Relaxed structures from a DFT study of HCHO adsorbed on Rh(111) precovered with 1.9 acac per nm²

They can include metastable forms and reference structures, such as a clean host or a free molecule. Learned potentials proposed many of the starting structures, and made any amorphous part.

A slab (C16H23O7Rh100), relaxed in rev-vdW-DF2 with the first 50 atoms held:
146
Lattice="13.4753 0 0 -6.7377 11.67 0 0 0 25" pbc="T T F"
Rh 0 1.556 6
Rh 2.695 1.556 6
Rh 5.39 1.556 6
Rh 8.085 1.556 6
Rh 10.78 1.556 6
Rh -1.347 3.89 6
Rh 1.348 3.89 6
Rh 4.043 3.89 6
Rh 6.738 3.89 6
Rh 9.433 3.89 6
Rh -2.695 6.224 6
Rh 0 6.224 6
Rh 2.695 6.224 6
Rh 5.39 6.224 6
Rh 8.085 6.224 6
Rh -4.043 8.558 6
Rh -1.347 8.558 6
Rh 1.348 8.558 6
Rh 4.043 8.558 6
Rh 6.738 8.558 6
Rh -5.39 10.892 6
Rh -2.695 10.892 6
Rh 0 10.892 6
Rh 2.695 10.892 6
Rh 5.39 10.892 6
Rh 1.348 0.778 8.2
Rh 4.043 0.778 8.2
Rh 6.738 0.778 8.2
Rh 9.433 0.778 8.2
Rh 12.128 0.778 8.2
Rh 0 3.112 8.2
Rh 2.695 3.112 8.2
Rh 5.39 3.112 8.2
Rh 8.085 3.112 8.2
Rh 10.78 3.112 8.2
Rh -1.347 5.446 8.2
Rh 1.348 5.446 8.2
Rh 4.043 5.446 8.2
Rh 6.738 5.446 8.2
Rh 9.433 5.446 8.2
Rh -2.695 7.78 8.2
Rh 0 7.78 8.2
Rh 2.695 7.78 8.2
Rh 5.39 7.78 8.2
Rh 8.085 7.78 8.2
Rh -4.043 10.114 8.2
Rh -1.347 10.114 8.2
Rh 1.348 10.114 8.2
Rh 4.043 10.114 8.2
Rh 6.738 10.114 8.2
Rh -1.345 2.329 10.347
Rh 2.689 4.667 10.344
Rh -4.042 7 10.339
Rh 4.041 7.006 10.345
Rh -1.343 11.669 10.344
Rh 8.081 0.009 10.425
Rh 10.788 0 10.424
Rh 1.353 2.323 10.358
Rh 4.047 2.337 10.359
Rh 6.744 2.338 10.376
Rh 9.427 2.328 10.359
Rh -2.693 4.662 10.351
Rh 8.056 4.657 10.364
Rh -1.325 6.984 10.363
Rh 1.337 7.005 10.375
Rh 6.734 7.005 10.35
Rh -2.689 9.333 10.35
Rh 0.009 9.332 10.356
Rh 2.69 9.334 10.424
Rh 5.389 9.344 10.355
Rh -5.387 9.359 10.367
Rh -4.026 11.642 10.421
Rh 6.742 11.658 10.374
Rh -0.009 4.65 10.46
Rh 5.38 4.683 10.465
Rh 10.833 1.535 12.542
Rh 0.018 1.554 12.492
Rh 5.385 1.578 12.492
Rh 9.429 3.932 12.538
Rh -2.714 6.248 12.501
Rh 2.677 6.238 12.486
Rh 8.106 6.233 12.5
Rh -4.053 8.538 12.5
Rh -1.379 8.54 12.541
Rh 3.992 8.535 12.547
Rh 6.769 8.551 12.537
Rh 2.692 10.894 12.531
Rh -0.003 10.953 12.547
Rh 2.706 1.562 12.588
Rh -1.364 3.856 12.601
Rh 1.368 3.905 12.585
Rh 4.012 3.923 12.586
Rh 6.737 3.924 12.6
Rh -0.046 6.216 12.593
Rh 5.377 6.269 12.602
Rh -5.365 10.882 12.598
Rh -2.66 10.897 12.591
Rh 8.105 1.588 12.725
Rh 1.308 8.562 12.719
Rh 5.404 10.867 12.726
O 11.121 2.802 14.258
O 2.694 3.678 14.277
O 4.948 7.647 14.256
O -1.215 10.568 14.264
C 2.716 2.314 14.524
C 9.848 3.315 14.486
C 6.029 8.494 14.487
C -1.036 9.21 14.493
O 6.866 3.578 14.624
O 0.133 6.486 14.617
O -5.73 10.947 14.631
C 8.855 2.209 14.659
C 0.416 8.875 14.668
C 5.566 9.906 14.659
C 7.452 2.427 14.869
C 0.886 7.533 14.867
C 6.454 11.014 14.87
H 1.801 1.953 15.021
H 3.64 2.001 15.038
H 9.269 1.306 15.13
H 1.008 9.667 15.148
H 4.575 9.998 15.126
H -2.897 5.21 15.218
H 7.305 6.915 15.219
H -3.048 8.93 15.221
H 5.668 1.285 15.3
H -0.4 1.468 15.289
H 2.682 6.407 15.276
C 9.838 4.443 15.495
C 7.01 7.938 15.496
C -2.02 8.651 15.499
H 8.841 4.899 15.556
H -1.937 7.558 15.558
H 7.902 8.575 15.559
C 12.743 0.509 15.715
C 6.668 1.464 15.721
C 2.12 7.263 15.683
H 2.784 8.134 15.74
H 7.175 0.498 15.829
H 11.652 0.543 15.826
H 10.111 4.042 16.489
H 6.525 7.901 16.49
H -1.801 9.081 16.495
H 13.207 0.403 16.711
H 6.537 1.922 16.717
H 1.795 6.984 16.701

A slab (C16H23O7Rh100), relaxed in rev-vdW-DF2 with the first 50 atoms held:
146
Lattice="13.4753 0 0 -6.7377 11.67 0 0 0 25" pbc="T T F"
Rh 0 1.556 6
Rh 2.695 1.556 6
Rh 5.39 1.556 6
Rh 8.085 1.556 6
Rh 10.78 1.556 6
Rh -1.347 3.89 6
Rh 1.348 3.89 6
Rh 4.043 3.89 6
Rh 6.738 3.89 6
Rh 9.433 3.89 6
Rh -2.695 6.224 6
Rh 0 6.224 6
Rh 2.695 6.224 6
Rh 5.39 6.224 6
Rh 8.085 6.224 6
Rh -4.043 8.558 6
Rh -1.347 8.558 6
Rh 1.348 8.558 6
Rh 4.043 8.558 6
Rh 6.738 8.558 6
Rh -5.39 10.892 6
Rh -2.695 10.892 6
Rh 0 10.892 6
Rh 2.695 10.892 6
Rh 5.39 10.892 6
Rh 1.348 0.778 8.2
Rh 4.043 0.778 8.2
Rh 6.738 0.778 8.2
Rh 9.433 0.778 8.2
Rh 12.128 0.778 8.2
Rh 0 3.112 8.2
Rh 2.695 3.112 8.2
Rh 5.39 3.112 8.2
Rh 8.085 3.112 8.2
Rh 10.78 3.112 8.2
Rh -1.347 5.446 8.2
Rh 1.348 5.446 8.2
Rh 4.043 5.446 8.2
Rh 6.738 5.446 8.2
Rh 9.433 5.446 8.2
Rh -2.695 7.78 8.2
Rh 0 7.78 8.2
Rh 2.695 7.78 8.2
Rh 5.39 7.78 8.2
Rh 8.085 7.78 8.2
Rh -4.043 10.114 8.2
Rh -1.347 10.114 8.2
Rh 1.348 10.114 8.2
Rh 4.043 10.114 8.2
Rh 6.738 10.114 8.2
Rh -0.001 0.007 10.35
Rh 10.778 0.003 10.344
Rh 4.047 2.334 10.348
Rh 5.397 4.668 10.344
Rh -1.346 6.996 10.348
Rh -4.042 11.668 10.338
Rh 8.076 0.001 10.376
Rh -1.349 2.342 10.356
Rh 6.748 2.33 10.356
Rh 9.427 2.33 10.425
Rh 1.351 2.359 10.363
Rh -2.687 4.667 10.424
Rh 0.004 4.659 10.376
Rh 2.714 4.66 10.445
Rh 8.082 4.676 10.424
Rh 1.353 6.99 10.357
Rh 4.046 7.005 10.362
Rh 6.744 7.009 10.374
Rh 9.427 6.996 10.358
Rh -2.695 9.329 10.351
Rh 2.7 9.331 10.359
Rh 8.062 9.328 10.361
Rh 5.4 9.364 10.419
Rh -1.326 11.653 10.363
Rh -0.017 9.319 10.453
Rh 0.027 1.542 12.54
Rh 2.685 1.528 12.497
Rh 5.359 1.535 12.536
Rh 10.729 1.533 12.548
Rh 9.43 3.893 12.531
Rh 6.735 3.95 12.546
Rh -2.649 6.2 12.545
Rh 0.015 6.226 12.494
Rh 5.387 6.252 12.492
Rh -4.056 8.599 12.541
Rh -5.372 10.9 12.499
Rh -2.714 10.91 12.501
Rh 2.678 10.903 12.493
Rh 1.374 3.861 12.583
Rh 4.083 3.885 12.592
Rh 2.703 6.209 12.588
Rh -1.381 8.522 12.603
Rh 1.349 8.583 12.583
Rh 3.992 8.574 12.614
Rh 6.726 8.597 12.58
Rh -0.044 10.884 12.601
Rh 5.362 10.928 12.59
Rh 8.046 1.562 12.723
Rh -1.33 3.865 12.72
Rh 8.093 6.26 12.713
O 11.666 0.674 14.264
O 5.499 3.569 14.252
O -2.397 7.439 14.268
C 2.845 8.081 14.353
H 1.727 8.515 14.395
C -0.719 1.503 14.494
C 5.687 2.211 14.486
O 2.894 6.769 14.546
C -3.663 7.966 14.494
O 1.068 3.862 14.608
O 6.857 8.313 14.618
O 0.176 11.165 14.625
C 7.14 1.896 14.665
C -1.148 2.929 14.666
C 8.794 6.879 14.664
C 7.638 0.566 14.868
C -0.213 4.001 14.861
C 7.396 7.143 14.87
H 7.72 2.7 15.139
H 11.347 3.054 15.146
H 9.182 5.97 15.144
H 3.408 8.706 15.08
H 3.676 1.917 15.213
H -0.132 6.121 15.244
H -2.898 9.847 15.226
H -6.215 11.564 15.219
H 5.53 6.131 15.285
H 2.761 11.211 15.264
C 0.255 0.925 15.498
C 4.706 1.646 15.491
C -3.655 9.097 15.501
H 4.798 0.553 15.551
H 1.163 1.539 15.557
H -4.643 9.573 15.557
C 8.873 0.337 15.699
C -0.586 5.212 15.672
H -1.671 5.353 15.745
C 6.553 6.204 15.689
H 9.484 1.242 15.799
H 6.986 5.198 15.751
H -0.226 0.899 16.494
H 4.92 2.079 16.487
H -3.395 8.691 16.497
H 8.549 0 16.699
H -0.161 5.083 16.684
H 6.472 6.628 16.706

A slab (C16H23O7Rh100), relaxed in rev-vdW-DF2 with the first 50 atoms held:
146
Lattice="13.4753 0 0 -6.7377 11.67 0 0 0 25" pbc="T T F"
Rh 0 1.556 6
Rh 2.695 1.556 6
Rh 5.39 1.556 6
Rh 8.085 1.556 6
Rh 10.78 1.556 6
Rh -1.347 3.89 6
Rh 1.348 3.89 6
Rh 4.043 3.89 6
Rh 6.738 3.89 6
Rh 9.433 3.89 6
Rh -2.695 6.224 6
Rh 0 6.224 6
Rh 2.695 6.224 6
Rh 5.39 6.224 6
Rh 8.085 6.224 6
Rh -4.043 8.558 6
Rh -1.347 8.558 6
Rh 1.348 8.558 6
Rh 4.043 8.558 6
Rh 6.738 8.558 6
Rh -5.39 10.892 6
Rh -2.695 10.892 6
Rh 0 10.892 6
Rh 2.695 10.892 6
Rh 5.39 10.892 6
Rh 1.348 0.778 8.2
Rh 4.043 0.778 8.2
Rh 6.738 0.778 8.2
Rh 9.433 0.778 8.2
Rh 12.128 0.778 8.2
Rh 0 3.112 8.2
Rh 2.695 3.112 8.2
Rh 5.39 3.112 8.2
Rh 8.085 3.112 8.2
Rh 10.78 3.112 8.2
Rh -1.347 5.446 8.2
Rh 1.348 5.446 8.2
Rh 4.043 5.446 8.2
Rh 6.738 5.446 8.2
Rh 9.433 5.446 8.2
Rh -2.695 7.78 8.2
Rh 0 7.78 8.2
Rh 2.695 7.78 8.2
Rh 5.39 7.78 8.2
Rh 8.085 7.78 8.2
Rh -4.043 10.114 8.2
Rh -1.347 10.114 8.2
Rh 1.348 10.114 8.2
Rh 4.043 10.114 8.2
Rh 6.738 10.114 8.2
Rh 2.695 0.002 10.346
Rh 9.436 2.329 10.345
Rh 0.008 4.669 10.349
Rh 8.089 4.66 10.35
Rh 6.743 7.002 10.34
Rh -1.341 2.326 10.355
Rh 1.352 2.341 10.357
Rh 4.043 2.346 10.375
Rh 6.721 2.314 10.359
Rh -2.673 4.672 10.416
Rh 5.386 4.66 10.359
Rh -1.355 7.008 10.37
Rh 1.357 6.999 10.351
Rh 4.057 6.991 10.388
Rh 9.428 6.971 10.401
Rh -5.388 9.333 10.35
Rh -2.692 9.328 10.354
Rh -0.005 9.319 10.419
Rh 2.696 9.336 10.354
Rh 5.392 9.359 10.373
Rh 6.748 11.645 10.422
Rh -1.355 11.665 10.412
Rh 1.357 11.65 10.382
Rh 4.046 11.659 10.367
Rh 2.702 4.675 10.488
Rh 2.68 1.592 12.495
Rh 8.096 1.568 12.51
Rh 10.755 1.58 12.494
Rh 6.768 3.874 12.54
Rh 9.44 3.871 12.51
Rh -0.017 6.242 12.49
Rh 5.408 6.283 12.53
Rh 1.299 8.536 12.55
Rh -4.072 8.564 12.537
Rh 4.059 8.584 12.543
Rh 6.731 8.593 12.496
Rh 0 10.887 12.518
Rh -2.705 10.96 12.543
Rh -0.006 1.573 12.575
Rh 5.421 1.563 12.585
Rh -1.338 3.921 12.584
Rh 1.314 3.92 12.604
Rh -2.741 6.223 12.588
Rh 8.046 6.235 12.58
Rh 2.691 6.265 12.604
Rh -5.36 10.916 12.594
Rh 5.393 10.909 12.608
Rh 4.059 3.899 12.714
Rh -1.385 8.568 12.716
Rh 2.687 10.903 12.706
O -0.039 3.665 14.291
O 6.594 5.917 14.262
O 2.269 7.68 14.274
O -3.913 10.6 14.266
C -0.091 2.297 14.515
C 6.426 4.556 14.489
C 3.312 8.571 14.504
C -3.736 9.24 14.493
O 5.28 1.818 14.621
O -2.566 6.511 14.608
C 2.797 9.967 14.642
O 4.948 11.073 14.622
C 4.978 4.206 14.66
C -2.287 8.903 14.665
C 3.643 11.114 14.821
C 4.529 2.862 14.877
C -1.813 7.562 14.854
H -1.041 1.975 14.97
H 0.791 1.918 15.055
H 4.369 4.987 15.136
H -1.692 9.7 15.134
H 1.796 10.037 15.089
H 10.215 1.573 15.19
H 8.443 4.293 15.219
H 7.72 8.96 15.201
H -0.013 6.439 15.256
H 4.723 7.126 15.303
H 2.843 1.65 15.407
H 7.345 2.91 15.547
C 7.416 4.004 15.493
H 8.812 7.575 15.522
C -4.731 8.67 15.482
C 9.871 0.618 15.623
C 4.3 8.107 15.551
H 5.123 8.829 15.64
H 8.774 0.632 15.673
C 3.31 2.596 15.719
H 2.585 3.42 15.674
C -0.577 7.291 15.669
H 0.084 8.164 15.731
H 7.193 4.427 16.491
H 3.78 8.038 16.525
H -4.518 9.084 16.486
H 10.28 0.546 16.647
H -0.901 7.006 16.686
H 3.638 2.468 16.767

A slab (C16H23O7Rh100), relaxed in rev-vdW-DF2 with the first 50 atoms held:
146
Lattice="13.4753 0 0 -6.7377 11.67 0 0 0 25" pbc="T T F"
Rh 0 1.556 6
Rh 2.695 1.556 6
Rh 5.39 1.556 6
Rh 8.085 1.556 6
Rh 10.78 1.556 6
Rh -1.347 3.89 6
Rh 1.348 3.89 6
Rh 4.043 3.89 6
Rh 6.738 3.89 6
Rh 9.433 3.89 6
Rh -2.695 6.224 6
Rh 0 6.224 6
Rh 2.695 6.224 6
Rh 5.39 6.224 6
Rh 8.085 6.224 6
Rh -4.043 8.558 6
Rh -1.347 8.558 6
Rh 1.348 8.558 6
Rh 4.043 8.558 6
Rh 6.738 8.558 6
Rh -5.39 10.892 6
Rh -2.695 10.892 6
Rh 0 10.892 6
Rh 2.695 10.892 6
Rh 5.39 10.892 6
Rh 1.348 0.778 8.2
Rh 4.043 0.778 8.2
Rh 6.738 0.778 8.2
Rh 9.433 0.778 8.2
Rh 12.128 0.778 8.2
Rh 0 3.112 8.2
Rh 2.695 3.112 8.2
Rh 5.39 3.112 8.2
Rh 8.085 3.112 8.2
Rh 10.78 3.112 8.2
Rh -1.347 5.446 8.2
Rh 1.348 5.446 8.2
Rh 4.043 5.446 8.2
Rh 6.738 5.446 8.2
Rh 9.433 5.446 8.2
Rh -2.695 7.78 8.2
Rh 0 7.78 8.2
Rh 2.695 7.78 8.2
Rh 5.39 7.78 8.2
Rh 8.085 7.78 8.2
Rh -4.043 10.114 8.2
Rh -1.347 10.114 8.2
Rh 1.348 10.114 8.2
Rh 4.043 10.114 8.2
Rh 6.738 10.114 8.2
Rh -0.002 4.67 10.346
Rh 1.351 7.003 10.347
Rh 6.744 6.997 10.346
Rh -5.383 9.335 10.347
Rh 2.694 9.335 10.339
Rh 0.03 0.006 10.406
Rh 2.706 0.001 10.351
Rh 10.791 0 10.352
Rh 1.335 2.33 10.375
Rh 4.049 2.343 10.363
Rh 6.742 2.304 10.393
Rh 9.436 2.306 10.422
Rh 12.122 2.326 10.365
Rh 2.72 4.658 10.38
Rh 5.395 4.665 10.358
Rh 8.083 4.65 10.357
Rh 10.772 4.673 10.383
Rh -1.359 7.007 10.372
Rh 4.061 7.024 10.422
Rh 9.425 6.971 10.407
Rh -2.691 9.331 10.352
Rh -0.024 9.329 10.397
Rh 5.399 9.345 10.351
Rh -1.35 11.668 10.423
Rh 1.356 11.652 10.392
Rh 2.673 1.596 12.491
Rh -1.339 3.914 12.505
Rh 1.34 3.919 12.515
Rh 9.431 3.889 12.52
Rh 0.02 6.214 12.502
Rh 2.681 6.232 12.52
Rh -4.057 8.549 12.534
Rh 1.324 8.529 12.505
Rh 6.743 8.587 12.488
Rh 2.67 10.842 12.506
Rh -2.71 10.944 12.546
Rh 5.421 10.881 12.547
Rh 0.01 1.572 12.592
Rh 5.364 1.592 12.573
Rh 8.078 1.55 12.614
Rh 6.745 3.894 12.556
Rh -2.718 6.211 12.601
Rh 8.047 6.224 12.592
Rh 5.387 6.316 12.552
Rh 4.013 8.588 12.606
Rh -5.358 10.89 12.593
Rh -0.001 10.9 12.609
Rh 10.801 1.562 12.672
Rh 4.035 3.929 12.699
Rh -1.358 8.554 12.7
O 6.574 5.941 14.269
O 3.552 10.048 14.261
O -3.904 10.54 14.281
O 7.881 0.987 14.548
C 6.354 4.59 14.507
C -3.679 9.188 14.498
C 4.636 10.89 14.496
C 10.94 0.642 14.632
O -0.333 1.623 14.615
O 5.049 1.899 14.575
C 4.892 4.303 14.647
O -2.418 6.489 14.614
C 0.443 11.499 14.594
C -2.221 8.896 14.652
C 11.847 1.732 14.829
C 4.335 2.988 14.796
C -1.694 7.573 14.824
H 9.923 0.774 15.031
H 1.022 10.649 15.011
H -0.567 11.617 15.029
H 4.317 5.126 15.095
H -1.648 9.707 15.12
H 2.473 1.946 15.16
H -1.664 3.875 15.167
H 0.152 6.519 15.199
H 7.806 8.702 15.191
H 8.334 4.317 15.298
H 5.78 9.276 15.333
C 7.301 4.011 15.532
C -4.625 8.557 15.495
C 5.583 10.338 15.536
H 6.526 10.9 15.55
C 3.06 2.782 15.577
H 7.242 2.915 15.552
C 11.411 2.946 15.61
H 2.435 3.685 15.597
C -0.427 7.361 15.615
H 9.047 7.48 15.582
H 0.206 8.258 15.636
H 10.318 3.019 15.676
H 7.039 4.414 16.529
H -4.478 9.037 16.481
H 5.107 10.415 16.532
H 3.33 2.507 16.613
H -1.648 2.863 16.63
H -0.708 7.093 16.65
